Simulation summary

In the lab, AlYO3 (perovskite, Pnma) shows a formation enthalpy of -1813.4 kJ/mol, or -3.7589 eV/atom (298 K).
Task: estimate the vdW-DF result for AlYO₃ (R3m, No. 160) (remark: doubtful: it includes the strain energy of another functional's geometry).
Answer: ΔH_f -2.95 eV/atom

Q: What does PBE give for TiSnPb₂O₆ (P4mm, No. 99)?
A: The ΔH_f is -1.80 eV/atom.